NaHf3P4 in R-3m was studied in PBEsol, where its resistivity at 300 K of a square wire 8 nm wide equals 70.3 μΩ cm.